DFT results

Task: estimate the DD-RSH-CAM with spin-orbit coupling result for langbeinite-type Rb2Ca2Be3F12.
Answer: theoretical bandgap difference (lowest direct − fundamental, DD-RSH-CAM) 0.00 eV

Q: What does DD-RSH-CAM with spin-orbit coupling give for Ag3AsS4 in Pmn2_1?
A: The theoretical bandgap difference (lowest direct − fundamental, DD-RSH-CAM) is 0.00 eV.